Calculated properties

Ir(CH2CHCH2)3 adsorbed on Ir(111) already carrying 5.0 CH3C adsorbates per square nanometre (1.61 nm² cell) was studied in optB88-vdW//rev-vdW-DF2 (remark: the same calculation in rev-vdW-DF2 missed its lab check on clean surfaces), where its adsorption energy (negative if bound) equals -0.77 eV. An In atom (bonded to 5 O; 3.60 Å from the defect) at interstitial H (charge -1; as a hydroxyl; nearest metals In at 2.6 Å, In at 2.8 Å, In at 2.8 Å, In at 2.8 Å and Ga at 2.8 Å) in In-Ga-O in the amorphous phase (In:Ga at. ratio 2:1) was studied in HSE06 on r2SCAN geometries (remark: such values missed their lab check, which had only other elements; a learned potential made the glass; metals trap two of the electrons, and in HSE06 such forms are almost never as stable as charge +1; includes a lasting rearrangement of the glass), where its quadrupole coupling C_Q of ¹¹⁵In equals -114 MHz. a free-standing (011) slab of polar orthorhombic (Pca21) HfO2 with 8 cation layers (polar axis c, with 3 HF taken up on each face per 37 Å² cell) was studied in LDA on r2SCAN+rVV10 geometries (remark: not checked against measurements; includes the effect of the field from its faces' net charge; the bare film is only metastable), where its energy change from the bare film (per HF taken up, negative if favorable) equals -2.234 eV. Random substitution of rhodium by titanium in Rh in Fm-3m, #225 (2.9 per 100 lattice sites) was studied in DFT-PBEsol, where its typical distance from Ti to the nearest Ti equals 4.17 Å, its typical distance from Ti to the nearest Rh equals 2.63 Å and its typical distance from Rh to the nearest Rh equals 2.66 Å. A C atom (in C5HF6O2; bonded to H and 2 C) of reacted hexafluoroacetylacetone (enol) (split into C5HF6O2 (on Y) and H (on O)) on bare bixbyite Y2O3(111) (coverage 0.52 per nm²) was studied in HSE06 ΔSCF on r2SCAN+rVV10 geometries (remark: its lab check passed, but had no case like this; other products may be lower; less sure, as electrons probably drifted into a level that the hole pulls down), where its core-level C 1s binding energy (from the vacuum level of the adsorbate-free surface, calibrated to one measured line) equals 290.44 eV. bulk InSb (F-43m) in which 3.12% of the indium sites are occupied by beryllium (impurity density 4.5×10²⁰ cm⁻³) (periodic array of neutral dopants, at the undoped r2SCAN+rVV10 lattice, no spin-orbit coupling) was studied in DFT-r2SCAN (remark: not checked against measurements), where its Fermi level below the valence band edge (undoped host with as many holes in jellium) equals 0.199 eV. Within DFT-HSE06, F on O's site next to Zr on Al's site in α-Al2O3 in R-3c (charge +1, spin 1/2, about C1 symmetry, nucleus: Al with 6 O at 1.84 to 2.00 Å, 3.56 Å from the atom with the most spin) is found to have a quadrupole coupling eQVzz/h of ²⁷Al of -5.19 MHz, a field-gradient asymmetry η of 0.36, a net spin on the atom (in its Voronoi cell) of 0.004 electrons, a net s spin on the atom (in its PAW sphere) of 0.002 electrons, a net p spin on the atom (in its PAW sphere) of 0.002 electrons and a net d spin on the atom (in its PAW sphere) of 0.001 electrons. Within a mean-field microkinetic model on r2SCAN+rVV10//rev-vdW-DF2 (worse than guessing on published processes), thermal ALD of Co on Co(0001) from CoCp(CO)2, then O3 (doses: 10 Pa for 2 s then 100 Pa for 10 s, with 5 s purges) (remark: this model missed its lab check; the growth of metal is probably false, as such processes give oxides; the model has no sink for the precursor's carbon, so any that stays limits growth; self-limited growth) is found to have a net Co growth per cycle (400 °C) of 4.0 atoms/nm².